regular Ge-Ge bond with added 2 F near the interface of nitrided GeO2 on Ge(001), in the germanium, 1.1 Å away from interface 2 | r²SCAN (remark: one site in one model; not checked against measurements) | binding energy (positive if bound) relative to 2 separate atoms of interstitial F 7.0 Å into the Ge (Fermi level at the VBM of Ge) 2.02 eV | binding energy (positive if bound) relative to 2 separate atoms of interstitial F 7.0 Å into the Ge (Fermi level at mid-gap of Ge) 1.75 eV | binding energy (positive if bound) relative to 2 separate atoms of interstitial F 7.0 Å into the Ge (Fermi level at the CBM of Ge) 1.49 eV